Simulation summary

HSE06 gives P on Al's site in wurtzite AlN [P63mc] (net spin 1 μB at charge -3 and 0 μB at charge -4) (remark: one charge is never the lowest (negative U); an unsure charge correction) a (4−/3−) level relative to the valence band maximum of 5.46 eV and a (4−/3−) level's depth below the conduction band minimum of 0.13 eV.
DD-r²SCAN gives Zr on Si's site next to interstitial Li in alpha-quartz SiO2 [P3221] (net spin 0 μB at charge +1 and 1 μB at charge 0) a mass-weighted displacement ΔQ between charge states +1 and 0 of 3.18 amu^½ Å and a largest single-atom relaxation between charge states +1 and 0 of 0.26 Å.
LAK on r²SCAN geometries predicts that an O atom (bonded to 2 Ga and 1 Zn; 3.29 Å from the defect) at interstitial H (charge -1; as a hydroxyl; nearest metals Ga at 2.4 Å, Ga at 2.5 Å, Ga at 2.6 Å, Ga at 3.0 Å and In at 3.1 Å) in amorphous In-Ga-Zn-O (In:Ga:Zn = 1:4:1) (remark: such values missed their lab check; a learned potential made the glass; metals trap two of the electrons, and in HSE06 such forms are almost never as stable as charge +1) has a NQCC C_Q for ¹⁷O of -3.40 MHz.
RPBE//rev-vdW-DF2 gives the reaction Ru(dmpd)2* + O* → Ru(CH3C(CH)CHC(CH2)CH3)(dmpd)* + OH* on Ru(10-15) precovered with 5.9 O per nm² (1.69 nm² cell, dmpd: 2,4-dimethylpentadienyl) (remark: the layer rearranges into a higher form than its reference, and a lower one may exist; the search may have missed a lower arrangement of the layer; it binds differently on the clean surface; the clean surface's cell may differ in width) a ΔETS relative to the clean surface (gas-phase reference for both) of 3.36 eV.
r²SCAN+rVV10//rev-vdW-DF2 gives ScCp adsorbed on Al/Sc-terminated Al3Sc(111) precovered with 6.9 Sc per nm² (1.16 nm² surface supercell) (remark: the same calculation in rev-vdW-DF2 missed its lab check on clean surfaces) a ΔEf (vs. Sc(s), CH4(g), H2(g)) of 3.26 eV and a change in adsorption energy relative to the clean surface (positive = weaker binding) of -0.80 eV.
r²SCAN+rVV10 predicts that a substrate-free HfO2 film with a thickness of 6 cation layers, cut parallel to the (100) plane of the polar Pca21 crystal (clean 1×2 slab, polar direction c, 1 V_O and 1 substitutional Be on Hf sites per 51 Å² cell, dopants in cation layer 1 (surface)) (remark: not checked against measurements; the doped film is only metastable) has an energy of solution per Be ion, wurtzite BeO taken up, monoclinic HfO2 given off of 0.283 eV per Be and an E_vac offset change vs. undoped film (dopant-side face − far face) of 0.04 eV.
r²SCAN + Landauer transport gives Si at the Σ5 symmetric tilt GB in bcc W with boundary plane (210) and tilt axis [001] (taking the place of tungsten atoms, 1.11 solute atoms per square nanometre) (remark: this method missed its lab check on pure metals' clean boundaries; the functionals differ widely on the added resistance; may not be converged) a solute-induced increase in specific grain boundary resistance of 0.060 fΩ m², a specific resistance of 1.47 fΩ m², a mean electron reflection probability of 55.7 % and a Landauer conductance per unit area of 0.3778 ×10¹⁵ S/m².
r²SCAN molecular dynamics gives the recoil ejection of Ir from the surface of bare (111) face of Ir (single trajectory, 9.783 eV recoil of the topmost Ir atom along the outward surface normal, 9 Ir–Ir bonds to the substrate, cell area 0.76 nm², T = 0 K) an increase in potential energy at t = 190.19 fs of 8.61 eV and an increase in potential energy at t = 250.19 fs of 8.82 eV.